Simulation summary

According to r²SCAN on HSE06 geometries, Ca on Al's site in alpha-Al2O3 (R-3c) (charge +1, spin 1, about C1 symmetry, nucleus: Ca with 6 O at 2.08 to 2.29 Å, part of the defect, 4.08 Å from the atom with the most spin) has a ⁴³Ca quadrupolar coupling constant CQ of 4.34 MHz and a Voronoi spin population of the atom of 0.026 electrons.